{"compound": "(11-27)[1-100] STGB in hcp Ti", "method": "PBEsol + Landauer transport", "remark": "the same calculation in r2SCAN missed its lab check; a lower structure may exist; may depend on the cell's size; its magnetic state is unsure", "spin-up specific resistance [fΩ m²]": 6.61, "specific resistance for spin-down electrons [fΩ m²]": 6.60}
{"compound": "CCHC(a) → CHC(a) + C(a) on the cobalt (0001) surface", "method": "rev-vdW-DF2", "remark": "not checked against measurements", "reaction energy for separately adsorbed reactants and products [eV]": 0.11}
{"compound": "bare W(110)", "system": "reaction Ru(EtCp)2 → C14H17Ru* + H* (by C-H scission; Ru(EtCp)2 = bis(ethylcyclopentadienyl)ruthenium) at a full inhibitor layer of (dimethylamino)trimethylsilane (bound by SiMe3(NMe2) → SiC5H14N* + ½ H2; 2.0 per nm²), less one molecule per cell,, 1.48 nm² cell", "method": "rev-vdW-DF2//r2SCAN+rVV10", "remark": "not checked against measurements; other bonds change too", "TS energy relative to separated reactants [eV]": -2.94, "change in transition-state energy on inhibition, inhibited minus uninhibited, most favourable site on each surface [eV]": 0.52, "reaction energy from the separated reactants to the adsorbed products [eV]": -3.90}
{"compound": "clean copper (111) surface", "system": "reaction [C2F3O2]* + Ru(tmm)(CO)3 → [C2F3O2]Ru(tmm)(CO)2* + CO (Ru(tmm)(CO)3 = tricarbonyl(trimethylenemethane)ruthenium) at a full inhibitor layer of CF3COOH (bound by CF3COOH → C2O2F3* + ½ H2; 6.1 per nm²), 1.48 nm² cell, gas at 10 Pa", "method": "transition-state theory on rev-vdW-DF2//r2SCAN+rVV10", "remark": "not checked against measurements; with estimated vibrations", "activation energy from the local Arrhenius slope for gaseous product desorption at 250 °C [eV]": 0.17, "log10(k_des/s⁻¹) of the gaseous product at 250 °C": 12.4}
{"compound": "Re on W's site in free-standing monolayer WSe2 (2H) under 4% biaxial tension", "method": "hybrid DFT (HSE06)", "remark": "such sites, shapes and spins missed their lab check", "total magnetic moment (spin only) in charge state -1 [μ_B]": 0.0, "shortest Re–Se interatomic distance at charge -1 [Å]": 2.52, "Bader charge of the Re atom in charge state -1 [e]": 0.73}
{"compound": "isolated neutral S–I diatomic system", "system": "lowest electronic state found, relative to the separate atoms", "method": "scalar-relativistic PBE0", "remark": "not checked against measurements", "interaction energy at a separation of 0.6 Å [eV]": 916.6, "interaction energy at a separation of 0.7 Å [eV]": 552.0, "interaction energy at a separation of 0.8 Å [eV]": 345.3, "interaction energy at a separation of 0.9 Å [eV]": 226.9, "interaction energy at a separation of 1 Å [eV]": 153.4, "interaction energy at a separation of 1.1 Å [eV]": 104.8}
{"compound": "HfO2 on SiO2 (both amorphous)", "system": "O vacancy (charge -2; 3.1 Å into the amorphous SiO2 from the interface; nearest its centre are Si at 1.6 Å, Si at 1.8 Å and O at 2.2 Å) in a stack", "method": "PBEsol on HSE06 geometries", "remark": "atoms' shifts narrowly missed their lab check; one small model of the interface", "defect-induced initial-state O 1s core-level shift for one atom 2.9 Å from the defect center [eV]": -0.87, "defect-induced initial-state Si 2p core-level shift for one atom 2.9 Å from the defect center [eV]": -1.12, "defect-induced initial-state O 1s binding-energy shift for one atom 3.2 Å from the defect center (lower-valued of 2 site types at that distance) [eV]": -1.58, "defect-induced initial-state O 1s binding-energy shift for one atom 3.2 Å from the defect center (higher-valued of 2 site types at that distance) [eV]": -0.77, "defect-induced initial-state Si 2p core-level shift for one atom 3.3 Å from the defect center [eV]": -0.78, "defect-induced initial-state O 1s core-level shift for one atom 3.4 Å from the defect center [eV]": -2.12}
{"compound": "wurtzite-phase GaN in which arsenic occupies 2.08% of the anion positions", "system": "stress-free, Ga48N47As cell", "method": "DFT (LDA)", "remark": "not checked against measurements", "static dielectric constant perpendicular to c at fixed strain": 9.97, "static relative permittivity εr along c at constant strain": 11.03}
{"compound": "an extra Ba atom in organosilicate glass (SiCOH) with one methyl group to each Si", "system": "Fermi level at mid-gap", "method": "DD-PBE0 on r2SCAN geometries", "remark": "not checked against measurements; the glass is a bond-switching model", "q of the most stable charge state [e]": 2}
{"compound": "freestanding (11-20)-oriented film of wurtzite GaN (P63mc, 10 cation layers thick)", "system": "with 1 NH3 taken up on each face per 29 Å² cell", "method": "r2SCAN on r2SCAN+rVV10 geometries", "remark": "not checked against measurements", "surface energy γ (mean of both faces, relative to the crystal and free NH3 at 0 K) [J m-2]": 0.99, "E_rel (refs. bulk P63mc WZ and free NH3, 0 K) [meV per cation]": 177.7, "E_ads per NH3 on the clean slab (negative if exothermic) [eV]": -1.730}
{"compound": "Cl at the Ir/TiN coincidence phase boundary with (111) planes facing each other and N-terminated TiN", "system": "one solute atom per 1.02 nm², matched at 16:13 surface cells, rotated by 13.9°, TiN strained by 0.8% and 0.8%", "method": "DFT-PBEsol", "remark": "not checked against measurements; an idealized interface, with no sites tried inside the TiN", "solute binding energy at the most stable site relative to a substitutional site in bulk Ir, negative if bound [eV]": -3.61}
{"compound": "gas-phase ion-pair formation e⁻ + CH2OMe → HCHO⁺ + CH3⁻ + e⁻", "system": "parent molecule: methoxymethyl radical", "method": "CCSD(T)//ωB97X-D3(BJ)", "remark": "not checked against measurements", "thermochemical reaction threshold ΔE(0 K) [eV]": 11.09}
{"compound": "SiO2 on (110) silicon", "system": "Si atom (bonded to 1 O at 1.88 Å and 3 Si at 2.34 to 2.37 Å; 2.5 Å from the defect's centre; 0.8 Å into the Si from the interface) at interstitial H (charge +1; 1.3 Å into the amorphous SiO2 from the interface) in a stack", "method": "hybrid DFT (HSE06)", "remark": "one small model of the interface", "IAO atomic charge of silicon in the electronic ground state [e]": 0.35}
{"compound": "amorphous gallium zinc oxide with an atomic Ga:Zn ratio of 2:1", "system": "O atom (bonded to 3 Ga; 2.38 Å from the defect) at an O vacancy (charge +2; the missing O was bonded to 3 Ga; nearest metals Ga at 2.2 Å, Ga at 2.2 Å, Ga at 2.8 Å, Ga at 3.3 Å and Zn at 3.4 Å)", "method": "DFT (r2SCAN)", "remark": "not checked against measurements; a learned potential made the glass; includes a lasting rearrangement of the glass; without the cell's charged background, about 0.2 eV higher per unit of positive charge; with the core hole its sign may differ", "initial-state ΔBE(O 1s) vs. the O mean in the defect-free film [eV]": 0.96, "change in the atom's initial-state O 1s binding energy on introducing the defect [eV]": 0.32}
{"compound": "gaseous Ni(CO)2(PF3)", "system": "name: dicarbonyl(trifluorophosphine)nickel", "method": "ωB97M-V without VV10//ωB97X-D3(BJ)", "net dipole moment [D]": 0.65}
{"compound": "the gas-phase dissociative electron attachment e⁻ + ReOF4 → ReF4 + O⁻", "method": "r2SCAN-D4//ωB97X-D3(BJ)", "remark": "not checked against measurements", "thermochemical reaction threshold ΔE(0 K) [eV]": 5.12}